{"compound": "oxidation of the In–As bond in the InAs cluster model InCl₂(H₂O)-AsH₂ by H₂O₂ in aqueous solution", "system": "3 further explicit waters, etchant at 1 mol/L, an alternative to the lowest path found, multistep oxidation", "method": "PBE0-D3(BJ)/SMD//B3LYP-D4", "remark": "this method missed its lab check; rough, as a constrained structure stands in for a saddle; the metal has fewer neighbors than in many solids, so may react far more easily than its film; the metal may hold too few waters; ωB97M-V's barriers on metals are below measured ones", "ΔG‡ at 25 °C (maximum rise in G from the reactants or any prior minimum) [kJ/mol]": 95.1}
{"compound": "Ge-H hydrolysis of GeH(GeH₃)₂-H by H2O (Ge cluster model, aqueous)", "system": "no further explicit waters, etchant at 1 mol/L, direct path with no adduct", "method": "ωB97M-V/C-PCM//B3LYP-D4", "remark": "this method missed its lab check; ωB97M-V's barriers for Ge and SiGe are far above those from measured etch rates", "ΔG‡ at 25 °C (maximum rise in G from the reactants or any prior minimum) [kJ/mol]": 212.8, "base-10 logarithm of the per-bond Eyring rate (s⁻¹) in neat water at 25 °C": -24.5}